Calculated properties

PBEsol run on RuSb4 (space group C222_1) (remark: without LO-TO splitting) finished: top optical phonon = 231 cm⁻¹
PBEsol run on MgSc2Fe (space group P4/mmm), biaxial ε_∥ = +1%, (001) plane finished: density of states within about 0.2 eV of the Fermi level = 0.471 states/eV per atom, energy relative to the unstrained cell = 1.763 meV/atom, mean in-plane stress, positive in tension = 1.444 GPa
DD-PBE0 run on Rb3VSeTe3 (space group R3m), using the Rb3NbSeTe3 cell parameters finished: computed smallest direct gap = 1.857 eV
PBEsol run on Nb5Ir7 (space group Pmm2), -2.4% uniaxial strain along [010] finished: volume = 15.1 Å³ per atom
r²SCAN run on La2PdCuGe2 (space group P-6m2) finished: energy of formation = -0.89 eV per atom
PBEsol run on NbMoIr6 (space group P-6m2) finished: volume = 14.4 Å³ per atom
r²SCAN run on Zr2Sn (space group P63/mmc), on the lattice of Ti2Sn finished: mean distance to the nearest neighbour = 2.757 Å, mean distance from the Zr site to its first shell of neighbours = 2.989 Å
EAM (force field) run on Fe6PtPd (space group Fm-3m) finished: shear modulus (Hill average) = 43.16 GPa, Young's modulus (Hill average) = 117.7 GPa, elastic constant C11 = 165.1 GPa, elastic constant C12 = 133.8 GPa, elastic constant C44 = 82.55 GPa, Poisson's ratio (Hill average) = 0.364
PBEsol run on Sr2Pd2Ag (space group P4/mbm) finished: energy relative to the Immm structure = 91.46 meV/atom
HSE06+D3(BJ) run on NbPt4Se8Te2 (space group P3m1), biaxial ε_∥ = +1.6%, (0001) plane finished: computed band gap = 0.00 eV
HISS+SOC run on Hf6P2As (space group P-62m) finished: computed band gap = 0.00 eV
AM05 run on MgLa3Ru (space group Pm-3m), biaxial ε_∥ = +0.5%, (001) plane finished: volume = 33.2 Å³ per atom